## TaWCN in Pmm2
DFT-PBE results
cell volume per atom: 10.8 Å^3/atom

## ordered PbSi1.5Ge2.5 in No. 160
PET-MAD-S 1.6 (machine-learned potential) results
elastic modulus C44: 24.85 GPa

## SnGeSi4O12 in No. 5, -2.4% equibiaxial strain in (001), other strain components zero
HSE06@PBE results
theoretical direct gap Eg,dir: 5.757 eV

## Si in Ia-3
DFT-PBEsol results
lowest zone-center optical phonon frequency (negative if imaginary): 148.5 1/cm

## Pb2RuTaO6 in P4/mmm
DFT-PBEsol results
magnetic moment: 0.09 μB per atom

## LiY3S3TeSe in No. 174
HSE06@PBE results
theoretical VBM–CBM gap: 2.44 eV

## Zr3WMo2N6 in No. 156
PET-MAD-S 1.6 (machine-learned potential) results
cell volume per atom: 11.2 Å^3/atom

## CaGa2P2 in P63/mmc
revPBE results
theoretical VBM–CBM gap: 0.21 eV

## RuRh in No. 65
PET-OMat-S (machine-learned potential) results
formation enthalpy: 0.39 eV atom⁻¹

## Al12Sb3PAs8 in No. 8, +1% (001) biaxial strain
DFT-PBE results
longest P–neighbour distance in the first coordination sphere: 2.461 Å
perpendicular strain ε⊥ along the (001) normal: -0.768 %

## ordered In0.625Al0.375N in No. 156
DFT-PBE results
cell volume per atom: 14.0 Å^3/atom

## Ti3SiO8 in P2/m, -2.4% biaxial strain in the (001) plane
DFT-PBEsol results
lattice parameter a: 4.383 Å
lattice parameter b: 2.804 Å
c-axis lattice parameter: 9.297 Å
ρ_calc: 4.355 g/cm3
mean nearest-neighbour (NN) spacing: 1.856 Å
d_min(Ti–first shell): 1.890 Å

## In5N2Sb2As in No. 5
PET-MAD-S 1.6 (machine-learned potential) results
remark: without LO-TO splitting
maximum zone-center phonon frequency (no LO-TO splitting): 482 1/cm

## Pb4Ni2W2O13 in No. 44
DFT-r2SCAN results
magnetic moment: 0.27 μB per atom

## WHfSi2O8 in No. 44, -1% (001) biaxial strain
HSE06@PBE results
theoretical VBM–CBM gap: 1.54 eV

## SrAl2SnO6 in R32
DFT-r2SCAN results
remark: doubtful
mh* (harmonic average over directions): 2.175 m0

## Si2GeO6 in No. 21, +3% equibiaxial strain in (100), other strain components zero
DFT-PBEsol results
energy difference ΔE with respect to the unstrained lattice: 19.77 meV/atom
average in-plane stress (tensile positive): 7.086 GPa

## HfZr2SiO8 in I-4, at 15 GPa
HSE06@PBE results
theoretical direct gap Eg,dir: 6.426 eV

## GeSi2 in No. 164, +2% equibiaxial strain in (0001), other strain components zero
SevenNet-0 (machine-learned potential) results
lowest zone-center optical phonon frequency (negative if imaginary): 77.48 1/cm

## Sr2HfGeO6 in Fm-3m
DFT (LDA) results
remark: doubtful
electron effective mass: 0.44 m0

## InGa5As3Sb3 in No. 156
PET-OMat-S+D3(BJ) (machine-learned potential) results
cell volume per atom: 26.8 Å^3/atom

## BaTaO3 in No. 221
DFT (LDA) results
cell volume per atom: 13.2 Å^3/atom

## W2Mo5CrN8 in Pm
DFT-PBEsol results
lattice parameter a: 4.894 Å
lattice parameter b: 2.820 Å
c-axis lattice parameter: 11.21 Å
ρ_calc: 10.85 g/cm3
mean nearest-neighbour (NN) spacing: 2.124 Å
cell angle beta (conventional cell): 90.04 degrees

## NaLiNb2O6 in No. 146, +1.2% (0001) biaxial strain
HSE06@PBE results
theoretical direct gap Eg,dir: 5.034 eV